DFT results

When N migration by the vacancy mechanism in diamond cubic Si [Fd-3m] (path: the lowest for long-range travel, on Si's site, paired with a vacancy of Si, charge 0) is calculated with DFT-r2SCAN (remark: a rival form or path lies close; it may have changed its form; this method missed its lab check), the migration energy at -2% biaxial strain in the (001) plane for the most favorable orientation is 3.372 eV.